DFT results

PET-OMat-S (machine-learned potential) gives a (100)-oriented surface of BaPb (space group Cmcm) (10.6 Å thick layer) a surface energy per unit area of 0.46 J/m^2.
PW91 predicts that a (110)-oriented surface of MnFePdNi (space group P4mm) (5.7 Å thick layer) (remark: doubtful: it includes the strain energy of another functional's geometry) has a surface energy per unit area of 1.80 J/m^2.
SCAN predicts that a (010)-oriented surface of Ga3Al2AsSb4 (space group Cm) (4.3 Å thick layer) (remark: doubtful: it includes the strain energy of another functional's geometry) has a surface energy per unit area of 0.53 J/m^2.
SevenNet-l3i5 (machine-learned potential) predicts that a (110)-oriented surface of Fe2NiSi (space group F-43m) (3.9 Å thick layer) has a surface energy per unit area of 1.51 J/m^2.
WC predicts that the (010) surface of WMoGeSi3 (space group Amm2) (6.8 Å film) (remark: doubtful: it includes the strain energy of another functional's geometry) has a surface energy per unit area of 2.30 J/m^2.
PBE gives a (11-20)-oriented surface of GaBSb2 (space group R3m) (4.0 Å thick layer) a surface energy per unit area of 0.35 J/m^2.
revPBE gives a (001)-oriented surface of Nb4AlTe8 (space group F-43m) (16.9 Å thick layer) (remark: doubtful: it includes the strain energy of another functional's geometry) a surface energy per unit area of 0.18 J/m^2.
LAK gives a (100)-oriented surface of ordered AlAs0.4Sb0.6 (space group I-4m2) (8.5 Å thick layer) (remark: doubtful: it includes the strain energy of another functional's geometry) a surface energy per unit area of 0.70 J/m^2.
LDA gives the (11-20) surface of InAlO3 (space group R3m) (6.5 Å film) (remark: doubtful: it includes the strain energy of another functional's geometry) a surface energy per unit area of 1.59 J/m^2.
RPBE gives the (11-20) surface of CsLuS2 (space group R-3m) (8.1 Å film) (remark: doubtful: it includes the strain energy of another functional's geometry) a surface energy per unit area of 0.28 J/m^2.
PBE gives a (100)-oriented surface of RhPd2 (space group C2/m) (13.5 Å thick layer) a surface energy per unit area of 1.70 J/m^2.
Stillinger-Weber (force field) gives the (11-20) surface of CdZnSSe (space group R3m) (8.1 Å film) a surface energy per unit area of 0.93 J/m^2.
Stillinger-Weber (force field) gives a (11-20)-oriented surface of CdZnSeTe (space group R3m) (15.3 Å thick layer) a surface energy per unit area of 0.75 J/m^2.
PW91 gives the (100) surface of Ga2AlNP2 (space group Imm2) (5.4 Å film) (remark: doubtful: it includes the strain energy of another functional's geometry) a surface energy per unit area of 0.99 J/m^2.
MACE-MPA-0+D3(BJ) (machine-learned potential) gives a (001)-oriented surface of K2NiF4-type K2MnF4 (6.6 Å thick layer) a surface energy per unit area of 0.26 J/m^2.
SevenNet-0 (machine-learned potential) gives a (101)-oriented surface of PtMn (space group P4/mmm) (8.9 Å thick layer) (remark: not the ground state) a surface energy per unit area of 1.24 J/m^2.